- triclinic Na2Ca6Mn8Si15H3O42(BO3) [P1, No. 1]: r2SCAN+U modulus of rigidity 49 GPa, modulus of elasticity in tension 125 GPa
- triclinic Ni3Pt5 [P-1, No. 2]: r2SCAN meta-GGA (remark: the magnetic order is undecided) net spin moment 0.00 μB per atom
- Ba4ScHfTa2O12 [R-3m], (0001) surface: r2SCAN meta-GGA surface energy 1.33 J/m²
- triclinic EuHg6P16Se [P1, No. 1]: HSE06 hybrid DFT theoretical Eg 0.14 eV
- triclinic Ca15Ti15Ru2O48 [P1, No. 1]: HSE06 hybrid DFT theoretical Eg 1.65 eV
- Hg2Cd2TeSe3 [P-4m2], (001) surface: r2SCAN+rVV10 surface energy 0.25 J/m²
- monoclinic CuAgAl(101) surface [P2/m, No. 10]: r2SCAN meta-GGA surface energy 1.01 J/m²
- orthorhombic RuOs [Pmma, No. 51]: DFT (PBEsol) bulk modulus K 392 GPa
- rhombohedral HfZr3C4 [R-3m, No. 166]: r2SCAN meta-GGA bulk modulus K 234 GPa
- hexagonal HfTi2O3 [P-62m, No. 189]: r2SCAN meta-GGA D_calc 8.17 g/cm^3, cohesive energy of the solid 6.82 eV/atom, DOS at EF 0.072 per eV per atom
- cubic CsLiMoO4: r2SCAN+rVV10 net spin moment 0.00 μB per atom
- chalcopyrite BeSiN2, point defect H_{i}: r2SCAN meta-GGA H binding energy (one added atom) -3.49 eV, volume occupied by a single inserted H atom 2.6 Å^3, Δμ_tot of the cell upon incorporation of a single H atom 1 Bohr magnetons
- monoclinic Zn2Be2SeS3 [P21, No. 4]: r2SCAN+rVV10 D_calc 3.88 g/cm^3, energy relative to competing phases 39 meV atom⁻¹, cohesive energy of the solid 3.91 eV/atom
- orthorhombic Cd2Zn4(NH2)3F9 [Cmc21, No. 36]: HSE06 hybrid DFT volume per atom 11.9 Å^3/atom
- orthorhombic WNiPd(001) surface [Pmmn, No. 59], no spin: r2SCAN meta-GGA surface energy 2.51 J/m²
- tetragonal AgCu2Se2 [P-421m, No. 113]: r2SCAN meta-GGA volume per atom 18.9 Å^3/atom
- Th5Pt2In4 [Pbam], neutral In vacancy, In-rich: r2SCAN meta-GGA energy of formation 1.79 eV
- hexagonal Ti5W4Al2B4C5 [P63/mmc, No. 194]: DFT (PBEsol) D_calc 8.79 g/cm^3, energy relative to competing phases 12 meV atom⁻¹, DOS at EF 0.35 per eV per atom
- Mg3Hg4Te3 [P-43n]: HSE06 hybrid DFT theoretical Eg (direct) 1.04 eV, theoretical energy gap including spin-orbit interaction 0.72 eV
- orthorhombic BaCaSmAgO5 [Pmc21, No. 26]: r2SCAN meta-GGA volume per atom 14.5 Å^3/atom
- orthorhombic CsNi4As2 [Cmmm, No. 65]: r2SCAN meta-GGA bulk modulus K 57 GPa
- orthorhombic Zr4W3Re5(001) surface [Amm2, No. 38]: r2SCAN meta-GGA surface energy 2.90 J/m²
- monoclinic SrLaBiZnO6 [P21, No. 4], point defect Li_{Zn}: derived from HSE06, and from the study of a defect (r2SCAN, against HSE06's band edges) depth of the dopant acceptor level from the nearest band edge 0.66 eV
- orthorhombic Mn5CoN2 [Cmmm, No. 65]: r2SCAN meta-GGA bulk modulus K 124 GPa
- rhombohedral TbZr2Co9 [R-3m, No. 166]: r2SCAN meta-GGA D_calc 8.78 g/cm^3, energy relative to competing phases 35 meV atom⁻¹, DOS at EF 1.06 per eV per atom
- L10 CuAu(110) surface [P4/mmm, No. 123]: r2SCAN meta-GGA surface energy 1.29 J/m²
- Na2GaAlTe4 [I-42m]: r2SCAN+rVV10 D_calc 4.75 g/cm^3, energy relative to competing phases 3 meV atom⁻¹, cohesive energy of the solid 3.13 eV/atom
- cubic KBaHfWO6(110) surface [F-43m, No. 216]: r2SCAN meta-GGA surface energy 1.56 J/m²
- monoclinic Na12Nb4O15(O2) [Cm, No. 8]: r2SCAN meta-GGA self-trapped hole (STH) binding energy 1.44 eV, depth of the hole polaron level 2.91 eV
- NiPd3Si4 [Pmc21], neutral Ni vacancy, Ni-rich: r2SCAN meta-GGA energy of formation 1.85 eV
- VCrFeCo3 [P3m1]: r2SCAN meta-GGA volume per atom 11.7 Å^3/atom
- cubic Zn4TeO7 [F-43m, No. 216]: HSE06 hybrid DFT theoretical Eg (direct) 1.56 eV, theoretical energy gap including spin-orbit interaction 1.52 eV